Simulation summary

According to r2SCAN, SrLu2O4 (Pnma) has a volume of 13.9 Å³ per atom.